Simulation summary

Task: estimate the HISS result for an O vacancy with 2 N in place of 2 O beside it near the interface of amorphous HfO2 on amorphous In2O3 (6.5 Å into the amorphous In2O3 from interface 1) (remark: one site in one model; the glass itself may hold the carrier; involves a charge at which two N have bonded as N2 or its anion; the defect moves or rebonds away from this site; includes a wider rearrangement of the stack; the same calculation in HSE06 missed its lab check).
Answer: E$_t$ − E$_v$ (+6/+5), a-In$_2$O$_3$ 2.89 eV